First-principles data

β-zirconium nitride chloride, 2D form, 2L by hybrid DFT (HSE06) → ionization potential 7.24 eV
WSiGe (Pmmn), (010) surface, 4.0 Å film by DFT (r2SCAN) → density of states within about 0.2 eV of the Fermi level 0.998 states/eV per atom
orthorhombic HInO2 (Pmn2_1), (100) face, 4.9 Å thick layer by DFT-LDA → ionization potential 6.34 eV
hexagonal NbWMo2Se8 (P-6m2), Bi_{Se} defect (site 4 of 4), substituted fraction x = 1/24 by rev-vdW-DF2 → substitution energy 2.41 eV